First-principles data

compound	system	method	remark	shortest P–Co_surf bond distance [Å]	longest P–Co bond length to the surface [Å]	perpendicular height above the outermost heavy atom of the adsorbate-free substrate [Å]
clean Co(0001)	P atom (bonded to 3 Co of the surface) of reacted PCl3 (split into P (on Co) and 3 × Cl (on Co)), adsorbate coverage of 1.19 per nm²	r²SCAN+rVV10	other products may be lower	2.17	2.25	1.7